Computed values

Mn2CsP2 (I4/mmm, tetragonal) was studied in r2SCAN meta-GGA, where its interband contribution to ε_2 at 0.5 eV equals 10, its interband contribution to ε_2 at 0.75 eV equals 4.2, its interband contribution to ε_2 at 1 eV equals 2.4, its interband contribution to ε_2 at 1.25 eV equals 2.6, its interband contribution to ε_2 at 1.5 eV equals 5.2 and its interband contribution to ε_2 at 2 eV equals 11.
Within r2SCAN meta-GGA, AlNiPd2 (I4/mmm, tetragonal) is found to have an interband contribution to ε_2 at 0.5 eV of 73, an interband contribution to ε_2 at 0.75 eV of 48, an interband contribution to ε_2 at 1 eV of 42, an interband contribution to ε_2 at 1.25 eV of 39, an interband contribution to ε_2 at 1.5 eV of 26 and an interband contribution to ε_2 at 2 eV of 19.